Computed values

When In on Ga's site next to Mg on Ga's site in wurtzite GaN (P63mc) (charge 0, spin 1/2, about C1 symmetry) is calculated with PBEsol on HSE06 geometries (remark: may not be the lowest state of this charge; the cell is far too small for this state; not a gapped ground state in this method; sensitive to the k-mesh), the total net spin on gallium atoms is 0.01 electrons, the total net spin on indium atoms is 0.00 electrons, the total net spin on magnesium atoms is 0.00 electrons and the total net spin on nitrogen atoms is 0.99 electrons.

When a Ge–Ga defect pair (Ge_Si–Ga_Si) in quartz (silicon dioxide) (P3221, no. 154) (charge state +1, total spin 1, approximate point group C1) is calculated with PBEsol on HSE06 geometries (remark: not a gapped ground state in this method), the total net spin on gallium atoms is -0.01 electrons, the total net spin on germanium atoms is -0.01 electrons, the total net spin on oxygen atoms is 2.04 electrons and the total net spin on silicon atoms is -0.03 electrons.